the aqueous cleavage of the Si-Cl bond of SiCl2(OH)-Cl by HF, 3 further explicit waters, etchant at 1 mol/L, associative path | PBE0-D3(BJ)/SMD//B3LYP-D4 (remark: this method missed its lab check) | maximum Gibbs energy rise from the reactants or any minimum to a later transition state at 25 °C: 48.7 kJ/mol | log10 of the per-bond transition state theory rate in s⁻¹ at 25 °C in 1 M etchant: 4.3
Si–Si bond rupture in aqueous medium with F⁻ as the etching species (silicon represented by the cluster SiH2(OH)–Si(OH)3), 3 additional explicit H₂O, etchant at 1 mol L⁻¹, associative reaction path | PBE0-D3(BJ)/SMD//B3LYP-D4 (remark: this method missed its lab check) | maximum Gibbs energy rise from the reactants or any minimum to a later transition state at 25 °C: 79.3 kJ/mol | log10 of the per-bond transition state theory rate in s⁻¹ at 25 °C in 1 M etchant: -1.1
aqueous-phase Si–O bond scission in the SiO2 cluster model Si(OH)2F-OSiH3 by HF in the presence of H3PO4, 3 additional explicit water molecules, 1 M preassociated etchant, associative pathway | r2SCAN-D4/SMD//B3LYP-D4 (remark: this method missed its lab check) | maximum Gibbs energy rise from the reactants or any minimum to a later transition state at 25 °C: 36.2 kJ/mol | log10 of the per-bond transition state theory rate in s⁻¹ at 25 °C with 1 M preformed etchant complex: 6.4
reaction Ge(OH)3-OGe(OH)3 + HO2⁻ (aq, Ge-O cleavage, anion O-O bond kept, GeO2 cluster model), 3 additional explicit H₂O, etchant at 1 mol L⁻¹, associative reaction path | LC-ωPBE-D3(BJ)/SMD//B3LYP-D4 (remark: this method missed its lab check) | maximum Gibbs energy rise from the reactants or any minimum to a later transition state at 25 °C: 43.4 kJ/mol | log10 of the per-bond transition state theory rate in s⁻¹ at 25 °C in 1 M etchant: 5.2
the aqueous oxidation of the Si-H bond of Si(SiH3)(PH2)(OH)-H (a cluster model of silicon with phosphorus) by H2O2, 3 further explicit waters, etchant at 1 mol/L, multistep oxidation | PBE0-D3(BJ)/SMD//B3LYP-D4 (remark: this method missed its lab check) | maximum Gibbs energy rise from the reactants or any minimum to a later transition state at 25 °C: 99.2 kJ/mol | log10 of the per-bond transition state theory rate in s⁻¹ at 25 °C in 1 M etchant: -4.6
OH⁻ attack on a Si(GeH3)3-GeH3 cluster representing SiGe with Si–Ge bond rupture in aqueous medium, 3 additional explicit H₂O, etchant at 1 mol L⁻¹, associative reaction path | ωB97M-V/C-PCM//B3LYP-D4 (remark: this method missed its lab check; ωB97M-V's barriers for Ge and SiGe are far above those from measured etch rates) | maximum Gibbs energy rise from the reactants or any minimum to a later transition state at 25 °C: 58.2 kJ/mol | log10 of the per-bond transition state theory rate in s⁻¹ at 25 °C in 1 M etchant: 2.6
aqueous cleavage of the Si-C bond of Si(OH)3-C2H5 (a cluster model of a low-k film, as made or after a plasma) by F⁻, 3 additional explicit H₂O, etchant at 1 mol L⁻¹, associative reaction path | r2SCAN-D4/SMD//B3LYP-D4 (remark: this method missed its lab check) | maximum Gibbs energy rise from the reactants or any minimum to a later transition state at 25 °C: 154.0 kJ/mol | log10 of the per-bond transition state theory rate in s⁻¹ at 25 °C in 1 M etchant: -14.2
Si–Si bond rupture in aqueous medium with F⁻ as the etching species (silicon represented by the cluster SiH(OH)2–SiH3), 3 additional explicit water molecules, 1 M etchant, associative pathway, not the lowest path found | r2SCAN-D4/SMD//B3LYP-D4 (remark: this method missed its lab check) | maximum Gibbs energy rise from the reactants or any minimum to a later transition state at 25 °C: 41.3 kJ/mol
reaction in which HF cleaves the Zr–N bond of Zr(OH)3-NH2, a model fragment of an oxidised zirconium nitride surface, in an aqueous medium, microsolvated by 3 extra waters, 1 mol/L etchant, metal binds the entering ligand first | r2SCAN-D4/SMD//B3LYP-D4 (remark: this method missed its lab check; the metal has fewer neighbors than in many solids, so may react far more easily than its film; the metal may hold too few waters; ωB97M-V's barriers on metals are below measured ones) | maximum Gibbs energy rise from the reactants or any minimum to a later transition state at 25 °C: 45.2 kJ/mol | log10 of the per-bond transition state theory rate in s⁻¹ at 25 °C in 1 M etchant: 4.9
reaction of HBr with In(OH)2(H2O)–NH2 (model compound for InN) that cleaves the In–N linkage in aqueous solution, 3 additional explicit water molecules, 1 M preassociated etchant, incoming ligand binds to the metal first | PBE0-D3(BJ)/SMD//B3LYP-D4 (remark: this method missed its lab check; the metal has fewer neighbors than in many solids, so may react far more easily than its film; the metal may hold too few waters; ωB97M-V's barriers on metals are below measured ones) | maximum Gibbs energy rise from the reactants or any minimum to a later transition state at 25 °C: 45.0 kJ/mol | log10 of the per-bond transition state theory rate in s⁻¹ at 25 °C with 1 M preformed etchant complex: 4.9
aqueous oxidation of the Si-Si bond of SiH2(OH)-Si(SiH3)2GeH3 (a cluster model of SiGe) by peracetic acid, microsolvated by 3 additional H2O, c(etchant) = 1 mol/L, oxidation in multiple steps | ωB97M-V/SMD//B3LYP-D4 (remark: this method missed its lab check) | maximum Gibbs energy rise from the reactants or any minimum to a later transition state at 25 °C: 79.4 kJ/mol | log10 of the per-bond transition state theory rate in s⁻¹ at 25 °C in 1 M etchant: -1.1 | log_10 of the per-bond second-order Eyring rate constant (M⁻¹ s⁻¹) at 25 °C in the dilute limit: -1.1
N(CH3)4⁺-assisted Si–Ge cleavage by aqueous OH⁻ in the SiH2(GeH3)-GeH3 model of SiGe, 3 additional explicit water molecules, 1 M preassociated etchant, associative pathway | PBE0-D3(BJ)/SMD//B3LYP-D4 (remark: this method missed its lab check; a structure keeps a stray imaginary mode; the vibrations don't confirm a saddle; ωB97M-V's barriers for Ge and SiGe are far above those from measured etch rates) | maximum Gibbs energy rise from the reactants or any minimum to a later transition state at 25 °C: 50.7 kJ/mol | log10 of the per-bond transition state theory rate in s⁻¹ at 25 °C with 1 M preformed etchant complex: 3.9
reaction of OH⁻(aq) with the low-k SiOCH model cluster Si(CH3)2(OH)-CH3 that cleaves the Si–C bond, 3 additional explicit water molecules, 1 M etchant, associative pathway, not the lowest path found | ωB97M-V/C-PCM//B3LYP-D4 (remark: this method missed its lab check) | maximum Gibbs energy rise from the reactants or any minimum to a later transition state at 25 °C: 140.1 kJ/mol
breaking of the Si-C bond in a cluster model of SiC or SiCO, Si(OH)3-C(SiH3)3, through acid hydrolysis with H3O⁺ in water, 3 additional explicit H₂O, etchant at 1 mol L⁻¹, associative reaction path | ωB97M-V/SMD//B3LYP-D4 (remark: this method missed its lab check; probably too high, as the hydronium must stay beside the bond) | maximum Gibbs energy rise from the reactants or any minimum to a later transition state at 25 °C: 176.6 kJ/mol | log10 of the per-bond transition state theory rate in s⁻¹ at 25 °C in 1 M etchant: -18.1 | log_10 of the per-bond second-order Eyring rate constant (M⁻¹ s⁻¹) at 25 °C in the dilute limit: -18.1
the aqueous cleavage of the Si-O bond of Si(OSiH3)(OH)2-OSiH3 (a cluster model of SiO2) by H2SO4, 3 further explicit waters, etchant at 1 mol/L, its parts already together, an alternative to the lowest path found, associative path | PBE0-D3(BJ)/SMD//B3LYP-D4 (remark: this method missed its lab check) | maximum Gibbs energy rise from the reactants or any minimum to a later transition state at 25 °C: 86.8 kJ/mol
SiH(GeH3)F-H + HF (Si-H cleavage in water, SiGe cluster model), 3 additional explicit H₂O, etchant at 1 mol L⁻¹, associative reaction path | LC-ωPBE-D3(BJ)/SMD//B3LYP-D4 (remark: this method missed its lab check) | maximum Gibbs energy rise from the reactants or any minimum to a later transition state at 25 °C: 65.8 kJ/mol | log10 of the per-bond transition state theory rate in s⁻¹ at 25 °C in 1 M etchant: 1.3
the aqueous oxidation of the Si-Si bond of SiF3-SiH3 (a cluster model of silicon) by peracetic acid, 3 further explicit waters, etchant at 1 mol/L, multistep oxidation | ωB97M-V/SMD//B3LYP-D4 (remark: this method missed its lab check) | maximum Gibbs energy rise from the reactants or any minimum to a later transition state at 25 °C: 52.5 kJ/mol | log10 of the per-bond transition state theory rate in s⁻¹ at 25 °C in 1 M etchant: 3.6 | log_10 of the per-bond second-order Eyring rate constant (M⁻¹ s⁻¹) at 25 °C in the dilute limit: 3.6
OH⁻ attack on a Ga(OH)2(H2O)-AsH2 cluster representing GaAs with Ga–As bond rupture in aqueous medium, 1 further explicit water, etchant at 1 mol/L, hydrolysis | r2SCAN-D4/SMD//B3LYP-D4 (remark: this method missed its lab check; the metal has fewer neighbors than in many solids, so may react far more easily than its film; the metal may hold too few waters; with so few waters the separated reactants lie too high, so the etchant seems too reactive; ωB97M-V's barriers on metals are below measured ones) | maximum Gibbs energy rise from the reactants or any minimum to a later transition state at 25 °C: 90.6 kJ/mol | log10 of the per-bond transition state theory rate in s⁻¹ at 25 °C in 1 M etchant: -3.1
OH⁻ attack on a Si(OH)2F-OSi(OH)3 cluster representing SiO2 with Si–O bond rupture in aqueous medium, 6 additional explicit H₂O, etchant at 1 mol L⁻¹, associative reaction path | PBE0-D3(BJ)/SMD//B3LYP-D4 (remark: this method missed its lab check) | maximum Gibbs energy rise from the reactants or any minimum to a later transition state at 25 °C: 49.5 kJ/mol | log10 of the per-bond transition state theory rate in s⁻¹ at 25 °C in 1 M etchant: 4.1
cleavage of the Si–O bond by aqueous F⁻ in the Si(OH)3-OSiH3 cluster model of SiO2, 1 further explicit water, etchant at 1 mol/L, associative path | ωB97M-V/SMD//B3LYP-D4 (remark: this method missed its lab check; with so few waters the separated reactants lie too high, so the etchant seems too reactive) | maximum Gibbs energy rise from the reactants or any minimum to a later transition state at 25 °C: 39.7 kJ/mol | log10 of the per-bond transition state theory rate in s⁻¹ at 25 °C in 1 M etchant: 5.8 | log_10 of the per-bond second-order Eyring rate constant (M⁻¹ s⁻¹) at 25 °C in the dilute limit: 9.1
reaction of H3PO4 with Ga(OH)2(H2O)–NH2 (model compound for GaN) that cleaves the Ga–N linkage in aqueous solution, microsolvated by 3 extra waters, 1 mol/L etchant, metal binds the entering ligand first | PBE0-D3(BJ)/SMD//B3LYP-D4 (remark: this method missed its lab check; the metal has fewer neighbors than in many solids, so may react far more easily than its film; the metal may hold too few waters; ωB97M-V's barriers on metals are below measured ones) | maximum Gibbs energy rise from the reactants or any minimum to a later transition state at 25 °C: 56.5 kJ/mol | log10 of the per-bond transition state theory rate in s⁻¹ at 25 °C in 1 M etchant: 2.9
the aqueous cleavage of the Si-O bond of Si(CH3)(OH)2-OSi(OH)3 (a cluster model of a low-k organosilicate) by OH⁻, 3 further explicit waters, etchant at 1 mol/L, associative path | LC-ωPBE-D3(BJ)/SMD//B3LYP-D4 (remark: this method missed its lab check) | maximum Gibbs energy rise from the reactants or any minimum to a later transition state at 25 °C: 58.3 kJ/mol | log10 of the per-bond transition state theory rate in s⁻¹ at 25 °C in 1 M etchant: 2.6
the aqueous cleavage of the Si-O bond of Si(OH)-O at a corner of the prism Si6O9, on the edge between its two triangles, whose other corners bear H (a cluster model of SiO2) by HF, 3 further explicit waters, etchant at 1 mol/L, an alternative to the lowest path found, associative path | r2SCAN-D4/SMD//B3LYP-D4 (remark: this method missed its lab check) | maximum Gibbs energy rise from the reactants or any minimum to a later transition state at 25 °C: 55.3 kJ/mol
reaction of Ge(OH)3-OH with HCl in water that breaks the Ge-O bond, 3 additional explicit water molecules, 1 M preassociated etchant, associative pathway | r2SCAN-D4/SMD//B3LYP-D4 (remark: this method missed its lab check) | maximum Gibbs energy rise from the reactants or any minimum to a later transition state at 25 °C: 24.7 kJ/mol | log10 of the per-bond transition state theory rate in s⁻¹ at 25 °C with 1 M preformed etchant complex: 8.5
reaction of Si(SiH3)2(OH)-SiH3 with H2O2/HCl in water (Si-Si bond oxidation, silicon cluster model), 3 further explicit waters, etchant at 1 mol/L, its parts already together, an alternative to the lowest path found, one-step oxidation | ωB97M-V/C-PCM//B3LYP-D4 (remark: this method missed its lab check; probably too high, as this functional overestimates saddles with a long O-O bond) | maximum Gibbs energy rise from the reactants or any minimum to a later transition state at 25 °C: 127.4 kJ/mol
aqueous-phase H2O2 oxidation of the Si-Si bond in a SiH2(OH)-Si(GeH3)3 cluster representing SiGe, microsolvated by 3 additional H2O, c(etchant) = 1 mol/L, oxidation in multiple steps | r2SCAN-D4/SMD//B3LYP-D4 (remark: this method missed its lab check) | maximum Gibbs energy rise from the reactants or any minimum to a later transition state at 25 °C: 65.2 kJ/mol | log10 of the per-bond transition state theory rate in s⁻¹ at 25 °C in 1 M etchant: 1.4
aqueous-phase reaction of HF2⁻ with Ge(GeH3)(OH)2-GeH3 (Ge cluster model) that breaks the Ge-Ge bond, with 3 extra explicit water molecules and 1 M etchant, via a direct route with no adduct, other than the lowest route identified | PBE0-D3(BJ)/SMD//B3LYP-D4 (remark: this method missed its lab check; ωB97M-V's barriers for Ge and SiGe are far above those from measured etch rates) | maximum Gibbs energy rise from the reactants or any minimum to a later transition state at 25 °C: 141.8 kJ/mol
Si–Si bond rupture in aqueous medium with F⁻ as the etching species (silicon represented by the cluster Si(SiH3)2(OH)–SiH3), 4 additional explicit water molecules, 1 M etchant, associative pathway, not the lowest path found | PBE0-D3(BJ)/SMD//B3LYP-D4 (remark: this method missed its lab check) | maximum Gibbs energy rise from the reactants or any minimum to a later transition state at 25 °C: 72.1 kJ/mol
HF2⁻ attack on a Hf(OH)3-OHf(OH)3 cluster representing HfO2 with Hf–O bond rupture in aqueous medium, microsolvated by 2 extra waters, 1 mol/L etchant, metal binds the entering ligand first | PBE0-D3(BJ)/SMD//B3LYP-D4 (remark: this method missed its lab check; the metal has fewer neighbors than in many solids, so may react far more easily than its film; the metal may hold too few waters; ωB97M-V's barriers on metals are below measured ones; forms with a further bridge, which can be much lower, were left out) | maximum Gibbs energy rise from the reactants or any minimum to a later transition state at 25 °C: 56.9 kJ/mol | log10 of the per-bond transition state theory rate in s⁻¹ at 25 °C in 1 M etchant: 2.8
hydrolysis of the B-O bond in B(OH)F-OSi(OH)3 (a borosilicate glass cluster model) by water in aqueous solution, associative pathway in pure water, 3 extra explicit H2O | ωB97M-V/SMD//B3LYP-D4 (remark: this method missed its lab check) | maximum Gibbs energy rise from the reactants or any minimum to a later transition state at 25 °C: 29.0 kJ/mol | log10 of the Eyring rate constant per bond (s⁻¹) in pure water at 25 °C: 7.7
Si-N bond breaking by H3PO4 (aqueous, SiO_xN_y cluster model Si(OSiH3)3-NHSiH3), 3 additional explicit H₂O, etchant at 1 mol L⁻¹, associative reaction path | PBE0-D3(BJ)/SMD//B3LYP-D4 (remark: this method missed its lab check; ωB97M-V's Si-N barriers are far below those from measured etch rates) | maximum Gibbs energy rise from the reactants or any minimum to a later transition state at 25 °C: 56.6 kJ/mol | log10 of the per-bond transition state theory rate in s⁻¹ at 25 °C in 1 M etchant: 2.9
Ge–F bond cleavage in [GeF4-F]⁻ by OH⁻ in aqueous solution, 3 additional explicit H₂O, etchant at 1 mol L⁻¹, associative reaction path | ωB97M-V/SMD//B3LYP-D4 (remark: this method missed its lab check; continuum solvation is poor at so high a charge) | maximum Gibbs energy rise from the reactants or any minimum to a later transition state at 25 °C: 61.4 kJ/mol | log10 of the per-bond transition state theory rate in s⁻¹ at 25 °C in 1 M etchant: 2.0